[r²SCAN] HfB2 [P6/mmm, #191], additional atom of titanium, on a B site, having kicked out the B atom: magnetic moment of Ti = 0 μB, relaxation volume = 29.8 Å³, shortest Ti-B distance = 1.99 Å